Computed values

At the SevenNet-0+D3(BJ) (machine-learned potential) level, lead scandium zirconium oxide (PbSc2ZrO6) (P4/mmm) shows an energy of formation of -2.62 eV/atom. At the PBE+D3(BJ) level, BiLaSe2Cl2 (P4mm) shows an energy of formation of -1.48 eV/atom. According to GGA-PBE, rubidium yttrium manganese oxide (RbYMn2O6) (P-6m2) has an energy of formation of -1.90 eV/atom. At the GGA-PBE level, dysprosium praseodymium nickel germanide (DyPr2Ni3Ge6) (R-3m) shows an energy of formation of -0.48 eV/atom. According to r²SCAN, tantalum tungsten molybdenum telluride (TaW2MoTe8) (Pmm2) (remark: doubtful: it includes the strain energy of another functional's geometry) has an energy of formation of -0.21 eV/atom. According to PET-OMat-S (machine-learned potential), the La-Mn-Ag compound LaMnAg2 (P4/mmm) has an energy of formation of 0.05 eV/atom. According to LDA, ordered K0.75Rb0.25F (Cmmm) (remark: doubtful: it includes the strain energy of another functional's geometry) has an energy of formation of -2.87 eV/atom. According to r²SCAN, ordered Mg0.5Zn0.5Cu3 (P4/mmm) has an energy of formation of -0.05 eV/atom. According to r²SCAN, KLaTi2O6 (Pmm2) has an energy of formation of -3.38 eV/atom. At the MACE-MPA-0 (machine-learned potential) level, the Cu-In-Sn compound Cu4In3Sn (Pmm2) shows an energy of formation of 0.03 eV/atom. At the PBE+D3(BJ) level, MoTaS2Se2 (P-6m2) shows an energy of formation of -0.94 eV/atom. At the WC level, Ta2Ag2P3Cl3 (Amm2) shows an energy of formation of -0.49 eV/atom.